{"formula": "YNbRu2", "sg": "P4/mmm", "xc": "r2SCAN", "number of electrons in occupied 4d states per Y atom": 2.1, "barycentre of the filled part of the Y 4d band referenced to the Fermi energy [eV]": -2.53, "number of electrons in occupied 4d states per Nb atom": 3.9, "barycentre of the filled part of the Nb 4d band referenced to the Fermi energy [eV]": -3.41, "number of electrons in occupied 4d states per Ru atom": 7.3, "barycentre of the filled part of the Ru 4d band referenced to the Fermi energy [eV]": -2.77}
{"formula": "orthorhombic Y11Cu4Al9", "sg": "Cmmm", "xc": "r2SCAN", "number of electrons in occupied 4d states per Y atom": 2.2, "barycentre of the filled part of the Y 4d band referenced to the Fermi energy [eV]": -2.01, "number of electrons in occupied 3d states per Cu atom": 9.6, "barycentre of the filled part of the Cu 3d band referenced to the Fermi energy [eV]": -3.59, "number of electrons in occupied 3p states per Al atom": 2.3, "barycentre of the filled part of the Al 3p band referenced to the Fermi energy [eV]": -2.12}